cubic MgZrIrIn (F-43m) / PET-OMat-S (machine-learned potential) / incompressibility: 129 GPa
tetragonal SrMg5N2Sb2 (I4/mmm) / N12 / Θ_D (elastic): 445.7 K
ScPt2Si2 (I4/mmm), on the lattice of ScNi2Si2 / HISS / density of states within about 0.2 eV of the Fermi energy: 0.304 states/eV per atom
trigonal Mg2STe (P3m1), biaxially strained by +2.25% in the (0001) plane, cell otherwise fixed / DFT-HSE06 / calculated band gap E_g: 2.36 eV
monoclinic Na2Al2OSe3 (C2) / DFT-PBEsol (remark: without LO-TO splitting) / ω_max(Γ): 761 cm^-1
rhombohedral BiAsSe3 (R3m), 1 GPa / BLYP+D3(BJ) / lowest optical-branch frequency at the BZ center (negative for an imaginary mode): 55.95 cm^-1
monoclinic Cu2Ag2In (Cm) / DFT-r2SCAN / mean atomic volume: 15.8 Å^3/atom
tetragonal BeCdGe2Bi4 (I-4) / r²SCAN+SOC / density of states within about 0.2 eV of the Fermi energy: 0.121 states/eV per atom